{"formula": "Ca2NiAsO6", "sg": "P21/m", "xc": "r²SCAN+U", "E(VB) − E(VB−1) in the spin channel of the valence-band maximum [eV]": 0.00}